Calculations on NiCo2O4 (Imma) with HSE yield a formation energy from the elements of -1.35 eV per atom.